Simulation summary

ωB97X-D3(BJ) gives gaseous SiF3(NH3) (name: amminetrifluorosilicon) a highest F Hirshfeld spin population of 0.09 and a Hirshfeld spin population of the ammine ligand of 0.15.